Relaxed structures from a DFT study of cleavage through a sheet of Rh on Ir sites in the (111) plane of Ir (Fm-3m); 3.91 Rh per nm² or 1 per 4 primitive cells of the plane, neutral cell, cut between atomic planes 2.22 Å apart

They can include metastable forms, forms that only their symmetry keeps from distorting, and reference structures, such as a clean host or a free molecule. Many lattices were held, and may come from another functional. Learned potentials proposed many of the starting structures, and made any amorphous part.

A slab (27 Ir and 1 Rh atoms), relaxed in r2SCAN with the first 4 atoms held:
28
Lattice="5.4355 0 0 2.7177 4.7073 0 0 0 25.8" pbc="T T F"
Ir 1.359 0.784 12.907
Ir 4.077 0.784 12.907
Ir 2.718 3.138 12.907
Ir 5.436 3.138 12.907
Ir 1.359 0.784 6.306
Ir 4.077 0.785 6.305
Ir 2.719 3.137 6.305
Ir 5.435 3.137 6.305
Ir 2.718 1.569 8.464
Ir 5.436 1.569 8.464
Ir 4.077 3.922 8.464
Ir 6.795 3.922 8.466
Ir 0.001 0 10.677
Ir 2.718 0 10.677
Ir 1.359 2.353 10.677
Ir 4.077 2.353 10.678
Ir 2.718 1.568 15.136
Ir 5.437 1.568 15.136
Ir 4.077 3.923 15.136
Ir 6.795 3.922 15.139
Ir 0.001 0 17.345
Ir 2.717 0 17.345
Ir 1.359 2.352 17.345
Ir 4.077 2.353 17.351
Rh 1.359 0.784 19.531
Ir 4.077 0.786 19.496
Ir 2.72 3.137 19.496
Ir 5.435 3.137 19.496

A periodic cell of the crystal with a sheet of the guest (Ir27Rh), relaxed in r2SCAN:
{"group": "R-3m", "cell": {"a": 5.435, "c": 46.676}, "sites": [["Ir", "6c", 0, 0, 0.1428], ["Ir", "6c", 0, 0, 0.2859], ["Ir", "6c", 0, 0, 0.4285], ["Ir", "9e", 0, 0.5, 0], ["Ir", "18h", 0, 0.5, 0.8572], ["Ir", "18h", 0, 0.5, 0.5715], ["Ir", "18h", 0.0005, 0.5002, 0.2857], ["Rh", "3a", 0, 0, 0]]}
